Simulation summary

We ran LAK on the point defect Ga_Si (site 4 of 5) in ordered Sn0.375Si0.625 (#156) (site fraction 1/20) (remark: doubtful: it includes the strain energy of another functional's geometry) and found that its energy of substitution is -0.3 eV.

We ran DFT (LDA) on As2MnNiO6 (#160) and found that its magnetization M is 0.5 μB/atom.

When a 2D sheet of ordered ZrSnSe2.5S1.5 is calculated with DFT-PBEsol, the electron work function is 6.1 eV.

We ran DFT-PBEsol on the neutral point defect V_Cd in CdRh2Sn (#225) (supercell size: 32 atoms) and found that its average outward breathing displacement of the defect's nearest neighbours is -0.005 angstrom and its maximum atomic displacement in the host lattice is 0.072 angstrom.